Calculations on Na2Cd2SSe2 in C2/m with PET-OMAD-S (machine-learned potential) yield a shear modulus (Hill average) of 10.63 GPa, a Young's modulus (Hill average) of 27.82 GPa, a Poisson's ratio (Hill average) of 0.309, a longitudinal speed of sound in a polycrystal of 3.038 km/s, a transverse speed of sound in a polycrystal of 1.598 km/s and an elastic Debye temperature of 179.0 K.